At the DD-RSH-CAM level, Mg at the Cu position (MgCu) in NaCuTiS3 (space group Pnma, #62) (remark: further charges may be stable) shows a (0/+) charge transition level above the VBM of 0.64 eV and a (0/+) charge transition level below the CBM of 0.59 eV.

According to r²SCAN, Sc5PtAu2 (space group Pbam, #55) has an electric field gradient V_zz at Pt of 37.1 ×10²¹ V/m², an EFG asymmetry (Pt) of 0.42, an electric field gradient V_zz at Au of -31.9 ×10²¹ V/m², an EFG asymmetry (Au) of 0.74, an Au NQCC (absolute value) of 422 MHz and a highest Au NQR frequency of 229 MHz.

According to r²SCAN, KAlP4O12 (space group C2/m, #12) (evaluated at temperature T = 300 K) has a τ_median of heat carriers along the axis of largest κ of 2.3 ps.

According to r²SCAN, SrLaZn3 (space group Cmcm, #63) has a formation energy relative to the convex hull of 59 meV per atom, an energy of cohesion of 2.29 eV atom⁻¹, a DOS at E_F of 0.77 per eV per atom, a bare linear specific-heat coefficient γ_b of 9.05 mJ/(mol K²) and a mass density of 5.43 g cm⁻³.